Computed values

monoclinic HfO₂, selenium atom occupying an oxygen lattice site, 3-fold Hf-coordinated O site, mean distance 2.08 Å, total magnetic moment 0 μB for q = +4 and 1 μB for q = +3, metastable configuration for q = +4 by HISS + one-dimensional multiphonon theory with HSE06 coupling (remark: it has rearranged away from the named sites; one charge is never the lowest (negative U); the host also self-traps holes; the repulsion is overstated; such values missed their lab check badly, and real capture can be far faster) → direct NMP hole capture cross section, 300 K, charge state +3 1.1e-21 cm²